According to optB88-vdW//rev-vdW-DF2, bond cleavage in Ta(CH3)2Cl2* yielding Ta(CH3)2Cl* + Cl* on ε-TaN(10-11) terminated by N atoms (remark: the same calculation in rev-vdW-DF2 missed its lab check) has an activation barrier relative to the adsorbed reactant of 0.04 eV.
According to r²SCAN+rVV10//rev-vdW-DF2, CHCHCHCCH* → CHCHCH* + CHC* on Si-terminated IrSi(011) (b < a < c) (remark: the same calculation in rev-vdW-DF2 missed its lab check) has an activation barrier relative to the adsorbed reactant of 1.37 eV.
According to r²SCAN+rVV10//rev-vdW-DF2, the dissociation of adsorbed CH3CH into adsorbed CH3C and H on Cu(111) (remark: the same calculation in rev-vdW-DF2 missed its lab check) has an activation barrier relative to the adsorbed reactant of 0.74 eV.
According to r²SCAN+rVV10//rev-vdW-DF2, the dissociation of Ru(cyclo[CCHCHCHCHCH])(CHD)* into Ru(CHD)* and cyclo[CCHCHCHCHCH]* on the Ru(0001) surface (chd: 1,3-cyclohexadiene) (remark: the same calculation in rev-vdW-DF2 missed its lab check) has an activation barrier relative to the adsorbed reactant of 0.49 eV.